{"formula": "Cu6GaBi", "sg": "P-6m2", "case": "+0.5% (0001) biaxial strain", "xc": "PBE", "strain perpendicular to the (0001) plane [%]": -0.542}
{"formula": "WMo3Se2Te6", "sg": "P3m1", "case": "+1.2% biaxial strain in the (0001) plane", "xc": "r2SCAN+rVV10", "strain perpendicular to the (0001) plane [%]": -0.585}